DFT results

[PBEsol] TiNiSi2 (space group P4/mmm), +2.4% uniaxial strain along [001]: mean transverse strain = -0.692 %